DD-r2SCAN predicts that interstitial Ru in monoclinic HfO2 (P21/c) (net spin 2 μB at charge +4 and 1 μB at charge +3) (remark: an unsure charge correction; such values missed their lab check) has a reorganisation energy λ for q = +4, starting at the q = +3 equilibrium geometry of 0.94 eV, a dimensionless Huang–Rhys coupling constant S for the defect relaxing in charge state +4 from its charge +3 geometry of 23, an accepting-mode phonon energy ħΩ for charge state +4, along the +4/+3 configuration coordinate of 34 meV, a reorganisation energy λ for q = +3, starting at the q = +4 equilibrium geometry of 1.00 eV, a dimensionless Huang–Rhys coupling constant S for the defect relaxing in charge state +3 from its charge +4 geometry of 24 and an accepting-mode phonon energy ħΩ for charge state +3, along the +4/+3 configuration coordinate of 34 meV.